First-principles data

According to the study of adsorption in BEEF-vdW (on RPBE's structures), the (001) surface of MoPt (Pmma) has a BEEF-vdW ensemble spread of the O* binding energy of 0.14 eV, a BEEF-vdW ensemble spread of the N* binding energy of 0.25 eV and a BEEF-vdW ensemble standard deviation of E_ads(N) − E_ads(O) of 0.27 eV.
At the the study of adsorption in BEEF-vdW (on RPBE's structures) level, the (110) ZnMo2O4 surface (Ima2) shows a BEEF-vdW ensemble spread of the O* binding energy of 0.22 eV, a BEEF-vdW ensemble spread of the N* binding energy of 0.25 eV and a BEEF-vdW ensemble standard deviation of E_ads(N) − E_ads(O) of 0.19 eV.
At the the study of adsorption in BEEF-vdW (on RPBE's structures) level, the (110) Sc8Te surface (I4/mmm) shows a BEEF-vdW ensemble spread of the O* binding energy of 0.47 eV.